DFT results

formula & symmetry & system & method & remark & hole mass (harmonic mean over directions) [m_e] \\
\hline
tetragonal Pb₃Hg₂S₄Se & I4̄m2 & - & v2-sregTM & - & 0.861 \\
tetragonal YScIn₂N₄ & I4̄m2 & - & LMBJ & doubtful & 1.462 \\
rhombohedral MgZn₃S₂Te₂ & R3m & - & DFT-r2SCAN & - & 0.358 \\
monoclinic CuCdAlSe₃ & Cm & - & DFT-r2SCAN & doubtful & 0.341 \\
tetragonal Rb₃TcO₄ & I4̄2m & -1% strain applied along the [100] axis & HLE17 & doubtful & 9.235 \\
trigonal TiW₂O₈ & P3̄m1 & - & r2SCAN+rVV10 & doubtful & 3.734 \\
rhombohedral Sr₂AsF & R3̄m & - & HISS & doubtful & 0.714 \\
triclinic C₆H₁₄Fe₂N₄O₄Te₂ & P1̄ & - & mTASK & - & 2.515 \\